Simulation summary

TiPdGe (P-6m2, #187) | RPA@r2SCAN | formation energy -0.67 eV per atom
InAl2P2As (Imm2, #44) | rSCAN (remark: doubtful: it includes the strain energy of another functional's geometry) | formation energy -0.61 eV per atom
V5Ga (Cmmm, #65) | DFT-r2SCAN | formation energy -0.15 eV per atom
Ga2AlAsBi2 (P3m1) | TM | formation energy 0.06 eV per atom
CaSn2Bi (P4/mmm, #123) | DFT-r2SCAN | formation energy -0.36 eV per atom
HfPt3Zr4N2 (Fmmm, #69) | rev-vdW-DF2 (remark: doubtful: it includes the strain energy of another functional's geometry) | formation energy -0.57 eV per atom
Pb3ZnS4 (Amm2) | MACE-MPA-0 (machine-learned potential) | formation energy -0.44 eV per atom
Ti2Mo (Cmcm, #63) | DFT-HSE06 | formation energy -0.02 eV per atom
K2HOCl (P21/m) | MACE-MPA-0 (machine-learned potential) | formation energy -1.70 eV per atom
YV2Al4 (I4/mmm) | mBEEF | formation energy -0.39 eV per atom
Cs2NaAlBrF5 (I4mm, #107) | DFT (LDA) | formation energy -3.04 eV per atom
Hf2SnS4Se2 (Cm, #8) | r2SCAN+D3(BJ) | formation energy -1.31 eV per atom
Ba2CuO4 (I4/mmm) | DFT (LDA) | formation energy -2.14 eV per atom
CaSnSe2 (P4/mmm) | OFR2 | formation energy -1.29 eV per atom
ZrRu4Si3 (P4/mmm, #123) | DFT-HSE06 | formation energy -0.90 eV per atom
B2Al4Sb5As (P3m1) | DFT-PBEsol | formation energy 0.15 eV per atom
Y3AsBi2 (P-3m1, #164) | DFT-HSE06 | formation energy -1.34 eV per atom
Fe3CoSn8 (P422, #89) | DFT-HSE06 (remark: doubtful: the cell isn't fully relaxed) | formation energy 0.12 eV per atom
Ba6SeTe3S2 (C2) | DFT-PBEsol | formation energy -1.93 eV per atom
AuAgS4 (P2/c, #13) | PET-OMAD-S (machine-learned potential) | formation energy -0.05 eV per atom
Mo3PtSe8 (R-3, #148) | DFT-r2SCAN | formation energy -0.33 eV per atom
Cd8S2Te3Se3 (P1) | DFT-PBEsol | formation energy -0.50 eV per atom
Zr2NbVN4 (Pmm2) | r2SCAN+rVV10 | formation energy -1.56 eV per atom
PbZn4S2Se3 (R3m, #160) | r2SCAN+rVV10 | formation energy -0.76 eV per atom
RhCu2In (P4/mmm) | DFT-r2SCAN | formation energy -0.19 eV per atom
TaNbWMo (P4mm, #99) | WC | formation energy -0.12 eV per atom
PtS2 (P63mc) | r2SCAN+rVV10 (remark: doubtful: it includes the strain energy of another functional's geometry) | formation energy -0.51 eV per atom [lab value: PtS2 (P-3m1): formation enthalpy = -26 kcal/mol, or -0.376 eV/atom (298 K)]
NiAlGa (Amm2, #38) | DFT-r2SCAN | formation energy -0.38 eV per atom
CdSnAsSb (R3m, #160) | PET-OMat-S (machine-learned potential) | formation energy -0.06 eV per atom
BaBiSe3 (C2/m, #12) | DFT-PBEsol | formation energy -0.97 eV per atom
CaZnAsCl (R-3m, #166) | rVV10 | formation energy -1.38 eV per atom
Mg5ZnTe6 (P31m) | DFT-PBEsol | formation energy -0.74 eV per atom